Simulation summary

Task: estimate the r2SCAN result for InAs (F-43m) with Se replacing 1.56% of the As atoms (2.8×10²⁰ cm⁻³) (periodic impurity array (q = 0), undoped r2SCAN+rVV10 latt. params., w/o SOC) (remark: the same calculation in HSE06 missed its lab check; the sampled k-points may miss some valleys).
Answer: Fermi level above the valence band edge 1.319 eV, rise of the absorption edge 1.281 eV, optical effective mass of the electrons 0.236 m_e and unscreened plasma energy 1.27 eV

Q: What does LAK on r²SCAN geometries give for Si3Ge:Sb (P-4m2, [Sb] = 7.5×10²⁰ cm⁻³, 6.25% of Ge sites) (non-SOC calculation, ordered alloy host at its undoped r2SCAN lattice constants, periodic neutral impurity array) (remark: the same calculation in HSE06 missed its lab check; the sampled k-points may miss some valleys)?
A: The Fermi level above the valence band edge is 1.279 eV, the optical effective mass of the electrons is 0.456 m_e and the unscreened plasma energy is 1.51 eV.

Task: estimate the HSE06 on r²SCAN geometries result for diamond-cubic Si (Fd-3m) with 3.12% of its atoms replaced by Bi (1.5×10²¹ cm⁻³) (periodic neutral impurities, r2SCAN lattice of the undoped host, spin-orbit coupling neglected) (remark: this method missed its lab check).
Answer: Fermi level above the valence band edge 1.377 eV, optical effective mass of the electrons 0.348 m_e and unscreened plasma energy 2.48 eV

Task: estimate the TASK on r²SCAN geometries result for W-doped InGaZnO4 (R3m, 6.25% of In sites, 7.7×10²⁰ cm⁻³) (crystal with Ga and Zn in separate layers, periodic array of neutral dopants, at the undoped r2SCAN lattice, site symmetry 3m, no spin-orbit coupling) (remark: the same calculation in HSE06 missed its lab check; dopant states pin the Fermi level, so the carrier count is an estimate).
Answer: Fermi level above the valence band edge 3.126 eV and rise of the absorption edge 0.458 eV

Q: What does LAK on r²SCAN geometries give for tetragonal SnO2 (P42/mnm) with 4.17% of the Sn atoms replaced by As (1.1×10²¹ cm⁻³) (periodic neutral impurities, r2SCAN lattice of the undoped host, spin-orbit coupling neglected) (remark: the same calculation in HSE06 missed its lab check; the Fermi level is uncertain)?
A: The Fermi level above the valence band edge is 2.978 eV and the rise of the absorption edge is 0.976 eV.

Task: estimate the HSE06 on r²SCAN geometries result for the P63mc phase of GaN incorporating 2.7×10²¹ Sn atoms per cm³ in place of 6.25% of its Ga atoms (periodic neutral impurities, r2SCAN lattice of the undoped host, spin-orbit coupling neglected) (remark: this method missed its lab check; the Fermi level is uncertain).
Answer: Fermi level above the valence band edge 4.530 eV and rise of the absorption edge 1.670 eV

Q: What does r2SCAN give for ZnO:F (P6_3mc, N_F = 8.8×10²⁰ cm⁻³, substitutional on 2.08% of the O sublattice) (periodic neutral impurities, r2SCAN lattice of the undoped host, spin-orbit coupling neglected) (remark: the same calculation in HSE06 missed its lab check)?
A: The Fermi level above the valence band edge is 2.243 eV, the rise of the absorption edge is 1.127 eV, the optical effective mass of the electrons is 0.440 m_e and the unscreened plasma energy is 1.66 eV.

Q: What does TASK on r²SCAN geometries give for InAs (F-43m) with Se replacing 3.12% of the As atoms (5.6×10²⁰ cm⁻³) (periodic impurity array (q = 0), undoped r2SCAN+rVV10 latt. params., w/o SOC) (remark: the same calculation in HSE06 missed its lab check; the sampled k-points may miss some valleys)?
A: The Fermi level above the valence band edge is 1.902 eV, the rise of the absorption edge is 1.373 eV, the optical effective mass of the electrons is 0.266 m_e and the unscreened plasma energy is 1.70 eV.

Q: What does HSE06 on r²SCAN geometries give for InGaZnO4 (R3m) with H on 6.25% of the O sites (3.1×10²¹ cm⁻³) (crystal with Ga and Zn in separate layers, periodic array of neutral dopants, site beside 1 Ga and 3 Zn, at the undoped r2SCAN lattice, no spin-orbit coupling) (remark: this method missed its lab check; the Fermi level is uncertain)?
A: The Fermi level above the valence band edge is 4.896 eV and the rise of the absorption edge is 1.907 eV.

Task: estimate the TASK on r²SCAN geometries result for 4H-SiC (P63mc) doped with phosphorus to 1.3×10²¹ cm⁻³ (2.78% of the silicon sites) (ordered neutral k-site dopants, 4 C neighbors, undoped-host lattice (r2SCAN), site sym. 3m, w/o SOC) (remark: the same calculation in HSE06 missed its lab check; another form is close in energy, and other methods may prefer it; the Fermi level is uncertain).
Answer: Fermi level above the valence band edge 3.327 eV

Task: estimate the TASK on r²SCAN geometries result for Ge (Fd-3m) doped with 0.463 at.% substitutional P (2.0×10²⁰ cm⁻³) (periodic neutral impurities, r2SCAN lattice of the undoped host, spin-orbit coupling neglected, conduction band minimum taken at the L point) (remark: the same calculation in HSE06 missed its lab check; the sampled k-points may miss some valleys).
Answer: Fermi level above the valence band edge 0.956 eV, rise of the absorption edge 0.271 eV, optical effective mass of the electrons 0.143 m_e and unscreened plasma energy 1.40 eV